PBEsol gives kesterite CZTSe ((001) biaxial strain, ε = +0.75%) an a-axis length of 5.701 angstrom, a c lattice constant of 11.21 angstrom, a ρ of 5.717 g/cm^3, an average distance from each atom to its closest neighbor of 2.423 angstrom, a shortest Se–neighbor distance in the first coordination shell of 2.388 angstrom and a longest Se bond length in the first coordination shell of 2.595 angstrom. In experiments on unstrained Cu2ZnSnSe4 (I-4), a = 5.688, c = 11.338 Å (XRD). In experiments on unstrained Cu2ZnSnSe4 (tetragonal, I-4), the density is 5.68 g/cm³.

PBEsol gives InGaAl2N4 (Pm) (+1.5% uniaxial strain along [100], other dimensions held) (remark: without LO-TO splitting) a highest Γ-point phonon frequency of 703 cm^-1.

PBEsol predicts that rhombohedral Ta₅CB₄ (R3̄m, rhombohedral) (at 3 GPa) has a V/N of 12 Å3/atom.

Buckingham (force field) predicts that titania-II ((100) biaxial strain, ε = +0.75%) has an E_strained − E_unstrained of 0.884 meV per atom and a mean in-plane normal stress in the tension-positive convention of 1.876 GPa.